Computed values

With GGA-PBEsol, we obtain for the band of the twist of SiH2 bonded to Ge and Si (mixed with the rock of SiH3 bonded to Si; one mode per cell) at the reacting site after the step Si2H6(g) → Si2H5* + H* (at neighbouring atoms of two dimers in one row (bare Si and bare Ge)) on bare Si(001)-2×1 (slab model with a cell area of 2.4 nm²) (remark: not checked against measurements; the product may have lower forms) an IR band intensity per simulation cell (electric field along the surface normal) of 0.1 km/mol.

With r2SCAN+rVV10, we obtain for the band of the O-H stretch of OH bonded to Mo (one mode per cell) at the reacting site after the step O-MoF5* + H2O → O-MoF4(OH)* + HF (earlier: MoF6 binds at O-H and loses F as HF) on α-Al2O3(0001) (hydroxylated, bridging OH: 15.3 nm⁻²) (slab model with a cell area of 1.4 nm²) (remark: not checked against measurements; the product may have lower forms) an IR band intensity per simulation cell (electric field along the surface normal) of 17 km/mol.

With GGA-PBEsol, we obtain for the band of the rock of CH3 bonded to C (mixed with the C-C stretch of CH3 bonded to C; the higher in wavenumber of 2 such; 2 modes per cell) at the reacting site after the step O-H* + O-Hf(NEtMe)3* → (O)2Hf(NEtMe)2* + HNEtMe (earlier: Hf(NEtMe)4 binds at O-H and loses NEtMe as HNEtMe) on amorphous SiO2 with 4.1 OH per nm² (1.5 nm² cell) (remark: not checked against measurements; one small patch, and a learned potential made the glass; the product may have lower forms) an IR band intensity per simulation cell (electric field along the surface normal) of 3.7 km/mol.

With GGA-PBEsol, we obtain for the band of the bend of H bonded to two Si (the lower in wavenumber of 2 such; one mode per cell) at the reacting site after the step Cl* + H* → HCl(g) (with both atoms from the first of two neighbouring top atoms that aren't dimerised (SiH-Cl and SiH-H); each site atom also has an outer H) on otherwise H-covered Ge(001)-2×1, with its top layer of Si (slab model with a cell area of 2.6 nm²) (remark: not checked against measurements; the product may have lower forms) an IR band intensity per simulation cell (electric field along the surface normal) of 0.0 km/mol.

Calculations on the band of the scissor of NH2 bonded to Al (2 modes per cell) at the reacting site after the step N-H* + Hf(NMe2)4 → N-Hf(NMe2)3* + HNMe2 on (10-10) face of AlN whose topmost Al atoms each carry one NH2 and whose topmost N atoms each carry one H (slab model with a cell area of 0.9 nm²) with GGA-PBEsol (remark: not checked against measurements; the product may have lower forms; rough, from few k-points) yield an in-plane IR intensity per cell (x + y) of 50 km/mol.

With rev-vdW-DF2, we obtain for the band of the symmetric C-O stretch of O bonded to C and Hf (mixed with the C-C stretch of C bonded to C and two O; skeletal bend at C bonded to C and two O; one mode per cell) at the reacting site after the step OH* + CF3COOH → O2CCF3* + H2O on hydroxyl-terminated monoclinic HfO2(-111) with 2.3 terminal and 2.3 bridged OH per nm² (slab model with a cell area of 1.3 nm²) (remark: not checked against measurements; the product may have lower forms) an IR band intensity per simulation cell (electric field along the surface normal) of 39 km/mol.

Calculations on the band of the O-H stretch of OH bonded to Si (the higher in wavenumber of 2 such; one mode per cell) on amorphous Si2N2O with 1.7 NH2, 3.4 OH and 3.4 NH per nm² (1.2 nm² cell) with GGA-PBEsol (remark: not checked against measurements; one small patch, and a learned potential made the glass) yield an IR band intensity per simulation cell (electric field along the surface normal) of 4.1 km/mol.

With GGA-PBEsol, we obtain for the band of the symmetric N-H stretch of hydrogen-bonded NH2 bonded to two Si (one mode per cell) at the reacting site after the step N-MoF5* + NH3 → N-MoF4(NH2)* + HF (earlier: MoF6 binds at N-H and loses F as HF; one surface proton had also moved) on β-Si3N4(0001) with 6.0 NH2 and 6.0 NH per nm² (1.5 nm² cell) (remark: not checked against measurements; the product may have lower forms) an IR band intensity per simulation cell (electric field along the surface normal) of 8.9 km/mol.

Calculations on the band of the Ge-H stretch of GeH bonded to Ge and two Si (one mode per cell) at the reacting site after the step Si-H* + MoO2Cl2 → Si-MoO2Cl* + HCl on H-terminated Si0.5Ge0.5(100)-(2×1) (one H per dimer atom) (slab model with a cell area of 1.2 nm²) with r2SCAN+rVV10 (remark: not checked against measurements; this method's intensities are noisy on Si and Ge, and weak ones by twofold or more; one random arrangement of the alloy; the product may have lower forms) yield an IR band intensity per simulation cell (electric field along the surface normal) of 13 km/mol.

With GGA-PBEsol, we obtain for the band of the Ga-H stretch of GaH bonded to three N (one mode per cell) at the reacting site before the step H* + H* → H2(g) (at two bonded surface atoms (Ga-H and N-H)) on otherwise clean GaN(10-10) (slab model with a cell area of 1.3 nm²) (remark: not checked against measurements; rough, from few k-points) an in-plane IR intensity per cell (x + y) of 15 km/mol.